DFT results

orthorhombic Cr2BC (space group #63); r²SCAN; net magnetic moment: 0.00 μB per atom
ErCrCoSi2 (space group P4/nmm); GGA-PBEsol (remark: 4f moments left out); largest atomic moment: 1.46 μB; magnetisation: 0.00 T; size of the spin polarisation at Fermi level: 0.00 %; lead of parallel spins over the best other order: -58 meV per magnetic atom
rhombohedral Hf2MnAl3 (11-20) (space group #166); r²SCAN; work function: 4.29 eV
CaTi2O4 (space group I41/a); r2SCANh; theoretical least direct gap: 1.75 eV; density: 3.80 g/cm³
tetragonal CaRu2O5 (space group #136); r²SCAN; net magnetic moment: 0.00 μB per atom
orthorhombic Ni6Ga3GeAs2 (space group #31); r²SCAN; shear modulus: 62 GPa
cubic CoPdAu6 (space group #225); GGA-PBEsol; shear modulus: 26 GPa; Young's modulus: 75 GPa
ScAl2N3 (space group Cmc21); HSE; net magnetic moment: 0.00 μB per atom